1. rhombohedral indium gallium zinc oxide (R3m), B atom occupying a Zn lattice site, ordered model, charge +1: PBEsol (partly with r2SCAN force constants) + T-matrix (remark: not checked against measurements; the defect's scattering is probably a little low; a weak resonance can come from the cell's size; the real, disordered material conducts heat much less well) phonon frequency at the scattering resonance 2.2 THz